Simulation summary

r²SCAN predicts that an As-on-Al substitution (As_Al) in corundum (Al2O3) (total magnetization (μB): 0 for q = 0, 1 for q = -1) (remark: this method missed its lab check) has an acceptor ionization energy (1-/0) of 5.23 eV and a (1-/0) charge transition level below the CBM of 1.92 eV. HSEsol gives a vacancy of Ge next to a vacancy of Ge in diamond-cubic Ge in Fd-3m (in its lowest form at each charge) (remark: the spin is unsure) a (2-/0) charge transition level above the VBM of 0.15 eV, a dε(0/-2)/dP, referenced to the VBM of -8 meV/GPa and a pressure derivative of the (0/-2) level depth below the conduction-band minimum of 57 meV/GPa. DD-RSH-CAM + a hydrogenic model with r2SCAN's band mass predicts that a Zr-on-Zn substitution (Zr_Zn) in O4SnZn2 in P4122 (Wyckoff 4a site, 6-fold coordinated by O, mean neighbour distance 2.13 Å) (remark: less sure for a partly filled d or f shell; the host's gap may be too wide) has a (1+/2+) charge transition level above the VBM of 4.67 eV, a (1+/2+) charge transition level below the CBM of 0.11 eV, a (0/1+) charge transition level above the VBM of 4.75 eV and a donor ionization energy (0/1+) of 0.03 eV. r²SCAN predicts that a Cr-on-Ge substitution (Cr_Ge) in rutile GeO2 (total magnetization (μB): 1 for q = +1, 2 for q = 0) (remark: one charge would lose its carrier to a band; this method missed its lab check) has a (0/1+) charge transition level above the VBM of -0.01 eV and a donor ionization energy (0/1+) of 2.51 eV. HSE06 predicts that S-substitutional Ti in freestanding ML 2H-MoS2 (remark: a charge is only barely stable; such values missed their lab check) has an acceptor ionization energy (1-/0) of 2.10 eV, a (1-/0) charge transition level below the CBM of 0.12 eV and an ε(0/-1) vs. vacuum of -4.28 eV. r2SCAN+rVV10 with HSE06 band edges gives Mn on Bi's site in rhombohedral Bi2Se3 in R-3m (remark: spin-orbit coupling matters here, and is left out; less sure for a partly filled d or f shell; a charge may not be stable; this method missed its lab check) a (0/1+) charge transition level above the VBM of 0.02 eV, a donor ionization energy (0/1+) of 0.79 eV, an acceptor ionization energy (1-/0) of 0.10 eV and a (1-/0) charge transition level below the CBM of 0.71 eV. DD-r2SCAN gives a Zr-on-Mg substitution (Zr_Mg) in MgO (total magnetization (μB): 0 for q = +2, 1 for q = +1) a (1+/2+) charge transition level above the VBM of 5.95 eV and a (1+/2+) charge transition level below the CBM of 2.67 eV. HSE06 predicts that interstitial W in cubic La2O3 in Ia-3 (remark: a lower state may be missing; spin-orbit coupling matters here, and is left out; less sure for a partly filled d or f shell; r2SCAN misplaces the host's 4f levels; an unsure finite-size correction; the host's gap may be too narrow; this method missed its lab check) has a (5+/6+) charge transition level above the VBM of 2.08 eV and a (5+/6+) charge transition level below the CBM of 2.87 eV. HISS gives the complex formed by a Mg-on-Si substitution and a C-on-Si antisite defect (Mg_Si–C_Si) in 4H-CSi (hk configuration on Si sites, total magnetic moment 3 μ_B for q = +1 and 2 μ_B for q = 0) (remark: the spin is unsure; this method missed its lab check) a (0/1+) charge transition level above the VBM of 0.51 eV and a donor ionization energy (0/1+) of 3.17 eV. HSE06 on r2SCAN geometries predicts that an extra Ni atom in organosilicate glass (SiCOH) with CH2 as a quarter of its bridges (mean over cells' lowest sites) (remark: not checked against measurements; the glass is a bond-switching model) has a (1+/2+) charge transition level above the VBM of 0.93 eV, a (0/1+) charge transition level above the VBM of 3.84 eV and an acceptor ionization energy (1-/0) of 4.23 eV. HSE06 predicts that a Se-on-O substitution (Se_O) in YAG (Al5O12Y3) (remark: an unsure finite-size correction; the carriers may be the host's own; a charge may not be stable; the host's gap may be too narrow) has a (4+/6+) charge transition level above the VBM of 0.49 eV and a (4+/6+) charge transition level below the CBM of 5.79 eV. DD-r2SCAN gives the complex formed by a W-on-Hf substitution and a S-on-O substitution (W_Hf–S_O) in monoclinic HfO2 (ground-state configuration in each charge state) (remark: its two charges lie on unlike sites or axes; not checked against measurements) a (0/1+) charge transition level above the VBM of 3.48 eV, a dε(+1/0)/dP, referenced to the VBM of -57 meV/GPa and a pressure derivative of the (+1/0) level depth below the conduction-band minimum of 65 meV/GPa.